Within r²SCAN+rVV10, a Cl atom (bonded to 2 Hf of the surface; Cl-surface Hf 2.54 to 2.76 Å) of reacted Si2Cl6 (split into Cl4Si2 (on O) and 2 × Cl (on Hf)) on pristine (001) facet of m-HfO2 (adsorption density 0.95 nm⁻²) (remark: the surface is metastable, as it has a lower form; other products may be lower) is found to have a height above the topmost non-hydrogen atom of the adsorbate-free surface of 0.8 Å.
Within r²SCAN+rVV10, monoclinic ZrO2 of space group P21/c doped with La at a 3.12% cation-site fraction and H at a 1.56% anion-site fraction (zero pressure, one Zr31LaO63H SQS) (remark: not checked against measurements) is found to have a smallest of the three pseudocubic lattice parameters of 5.145 Å, an intermediate edge length of the pseudocubic cell of 5.244 Å and a longest pseudocubic lattice constant of 5.297 Å.
Within HSE06 hybrid DFT, a Ti_i center in ordered AlSb0.5As0.5 (space group P-4m2, no. 115) (ordered phase of the alloy) is found to have a r_min(Ti–Al), charge state q = +2 of 2.77 Å and a r_min(Ti–Al), charge state q = +1 of 2.74 Å.
a N(CH3)2 adlayer on the Al/Cu-terminated (101) surface of θ-CuAl2 (1.41 nm² of surface per periodic cell) was studied in rev-vdW-DF2 (remark: not checked against measurements), where its mean formation energy per adsorbate at 0.7 per nm², referenced to CH4(g), NH3(g) and H2(g) equals 0.79 eV, its mean formation energy per adsorbate at 1.4 per nm², referenced to CH4(g), NH3(g) and H2(g) equals 0.81 eV, its mean formation energy per adsorbate at 2.1 per nm², referenced to CH4(g), NH3(g) and H2(g) equals 0.86 eV, its mean formation energy per adsorbate at 2.8 per nm², referenced to CH4(g), NH3(g) and H2(g) equals 0.89 eV, its mean formation energy per adsorbate at 3.6 per nm², referenced to CH4(g), NH3(g) and H2(g) equals 0.99 eV and its mean formation energy per adsorbate at 4.3 per nm², referenced to CH4(g), NH3(g) and H2(g) equals 1.05 eV.